With DFT-PBE, we obtain for the (11$\bar{2}$0) ordered AlP$_{0.25}$As$_{0.25}$Sb$_{0.5}$ surface (No. 160) (4.2 Å film) a mean NN distance of 2.467 Å, a film thickness measured between the outermost atomic centers of 3.008 Å and a shortest interatomic distance of 2.307 Å.
Calculations on an isolated sheet of ordered MnSe$_{0.5}$Te$_{0.5}$ (No. 99) (2 layers) with rev-vdW-DF2 yield a mean NN distance of 2.422 Å, a thickness between the outermost atoms of 9.436 Å and a mean interlayer d-spacing of 6.097 Å.
With DFT (LDA), we obtain for the (1 0 0) CuF$_8$Rh surface (No. 44) (9.3 Å film) a mean NN distance of 1.787 Å, a film thickness measured between the outermost atomic centers of 8.791 Å and a shortest interatomic distance of 1.708 Å.
Calculations on the (1 1 0) Heusler Co$_2$SnV surface (8.4 Å film) with DFT-PBEsol yield a mean NN distance of 2.386 Å, a film thickness measured between the outermost atomic centers of 6.990 Å and a shortest interatomic distance of 2.294 Å.
With DFT-PBEsol, we obtain for the (110) surface of galena (PbS) (Fm-3m) (10.4 Å film) a mean NN distance of 2.828 Å, a film thickness measured between the outermost atomic centers of 8.122 Å and a shortest interatomic distance of 2.798 Å.
With DFT-PBE, we obtain for a film, in (11$\bar{2}$0) orientation, of antimony (Sb) (about 9 Å thick, with Bi for the outermost Sb) a mean NN distance of 2.968 Å, a thickness between the outermost atoms of 6.510 Å and a distance from a substituent to the closest unsubstituted atom of the slab of 2.987 Å.
With DFT-PBEsol, we obtain for the (10-10) surface of hcp Tc (P63/mmc) (11.8 Å film) a mean NN distance of 2.648 Å, a film thickness measured between the outermost atomic centers of 9.977 Å and a shortest interatomic distance of 2.611 Å.
Calculations on a (1 0 1) slab of cobalt distannide (CoSn$_2$) (No. 140) (6.2 Å film) with DFT-PBE yield a mean NN distance of 2.611 Å, a film thickness measured between the outermost atomic centers of 4.789 Å and a shortest interatomic distance of 2.561 Å.